Calculated properties

Within PBE0, SrHI3O9 in P21/c is found to have a formation enthalpy of -0.79 eV per atom. LaAu2Ge2 in I4/mmm was studied in GGA-PBE, where its formation enthalpy equals -0.61 eV per atom. NH4Cl (ammonium chloride) in P-43m was studied in HSEsol, where its formation enthalpy equals -0.71 eV per atom. As measured, NH4Cl (solid, Pm-3m) has a formation enthalpy of -314.4 kJ/mol (298 K). Within r²SCAN, Ca5(BO3)3F in Cm is found to have a formation enthalpy of -3.23 eV per atom.